r2SCAN+D3(BJ) run on tetragonal YZrAs(100) slab [I4/mmm, tetragonal], 8.1 Å film finished: surface energy σ = 1.7 J/m2
LDA run on tetragonal TiPt8(100) slab [I4/mmm, tetragonal], 16.6 Å film (remark: doubtful: it includes the strain energy of another functional's geometry) finished: surface energy σ = 2.9 J/m2
PBEsol run on BaSrPtSi [R3m], (11-20) surface, 10.7 Å film finished: surface energy σ = 0.7 J/m2
MACE-MPA-0 (machine-learned potential) run on tetragonal VIr2(101) slab [I41/amd, tetragonal], 3.7 Å film finished: surface energy σ = 2.8 J/m2
PBEsol run on monoclinic RuInO4(001) slab [P2/c, monoclinic], 7.8 Å film (remark: not the ground state; doubtful) finished: surface energy σ = 1.2 J/m2
r2SCAN run on tetragonal Ta2Mo5(101) slab [I4/mmm, tetragonal], 9.4 Å film finished: surface energy σ = 3.6 J/m2
PBEsol run on trigonal TiSiC2(11-20) slab [P3m1, trigonal], 8.1 Å film finished: surface energy σ = 2.1 J/m2
HSE06 run on LiMgInO3 [Imm2], (010) surface, 4.3 Å film finished: surface energy σ = 0.9 J/m2
HSE06 run on triclinic VO2(010) slab [P-1, triclinic], 15.0 Å film (remark: doubtful: it includes the strain energy of another functional's geometry) finished: surface energy σ = 0.5 J/m2
PBEsol run on YScSe2 [P-3m1], (10-10) surface, 9.9 Å film finished: surface energy σ = 0.9 J/m2
r2SCAN+SOC run on Ag5Cu4 [P-3m1], (10-11) surface, 9.5 Å film (remark: doubtful: it includes the strain energy of another functional's geometry) finished: surface energy σ = 1.1 J/m2
r2SCAN run on tetragonal U2W(100) slab [I4/mmm, tetragonal], 8.5 Å film finished: surface energy σ = 2.3 J/m2
PET-MAD-S 1.6 (machine-learned potential) run on tetragonal CaSc2Pt3(110) slab [P4/mmm, tetragonal], 9.2 Å film finished: surface energy σ = 1.1 J/m2
PET-OMAD-S (machine-learned potential) run on rhombohedral CaTiO3(10-11) slab [R-3, rhombohedral], 17.4 Å film finished: surface energy σ = 1.0 J/m2
vdW-DF2 run on tetragonal ZrTiZnGa(100) slab [I-4m2, tetragonal], 6.2 Å film (remark: doubtful: it includes the strain energy of another functional's geometry) finished: surface energy σ = 1.2 J/m2
r2SCAN+SOC run on Y2Sb [P4/nmm], (100) surface, 11.0 Å film (remark: doubtful: it includes the strain energy of another functional's geometry) finished: surface energy σ = 1.0 J/m2
r2SCAN run on B2 ScAg [Pm-3m], (110) surface, 14.4 Å film finished: surface energy σ = 1.3 J/m2
PBEsol run on rhombohedral BaRh2In(10-10) slab [R-3m, rhombohedral], 6.7 Å film finished: surface energy σ = 1.2 J/m2
LDA run on Ca2Pd2Au3 [C2/m], (001) surface, 12.8 Å film (remark: doubtful: it includes the strain energy of another functional's geometry) finished: surface energy σ = 1.7 J/m2
SevenNet-l3i5 (machine-learned potential) run on hexagonal MgAl2B6(10-10) slab [P6/mmm, hexagonal], 9.1 Å film finished: surface energy σ = 2.3 J/m2
PET-OMAD-S (machine-learned potential) run on rhombohedral BaAu3Si(11-20) slab [R3m, rhombohedral], 16.9 Å film (remark: doubtful: the cells may differ in a second way, such as a distortion that only some of them made, so their differences needn't come from the stated change) finished: surface energy σ = 0.8 J/m2
rSCAN run on α-Ga2O3(0001) slab, 4.5 Å film (remark: doubtful: it includes the strain energy of another functional's geometry) finished: surface energy σ = 1.3 J/m2
HSE06 run on BaH2TeO2F4 [Pmn21], (100) surface, 8.2 Å film finished: surface energy σ = 0.2 J/m2
HISS run on tetragonal PtCu2Al(100) slab [I-4m2, tetragonal], 5.6 Å film (remark: doubtful: it includes the strain energy of another functional's geometry) finished: surface energy σ = 1.7 J/m2
PBEsol run on cubic Pd2ZnIn(110) slab [Fm-3m, cubic], 8.9 Å film finished: surface energy σ = 1.1 J/m2
PBEsol run on monoclinic Ga2Al3N5(010) slab [C2/m, monoclinic], 8.2 Å film finished: surface energy σ = 1.3 J/m2
HSE06 run on trigonal La3Bi2S(11-20) slab [P-3m1, trigonal], 4.5 Å film (remark: doubtful: it includes the strain energy of another functional's geometry) finished: surface energy σ = 0.8 J/m2
SevenNet-0 (machine-learned potential) run on tetragonal Rh5Cu(110) slab [P4/mmm, tetragonal], 3.8 Å film finished: surface energy σ = 1.6 J/m2
PET-MAD-S 1.6 (machine-learned potential) run on BaCu2Se2 [P-3m1], (11-20) surface, 8.3 Å film finished: surface energy σ = 0.4 J/m2
optPBE-vdW run on HfRh2Al5 [I4/mmm], (100) surface, 4.1 Å film (remark: doubtful: it includes the strain energy of another functional's geometry) finished: surface energy σ = 1.9 J/m2
SevenNet-0 (machine-learned potential) run on cubic Sc6Al2O(111) slab [Fm-3m, cubic], 5.1 Å film finished: surface energy σ = 1.3 J/m2
PBEsol run on monoclinic Pt5Ag6(100) slab [C2/m, monoclinic], 9.1 Å film finished: surface energy σ = 1.8 J/m2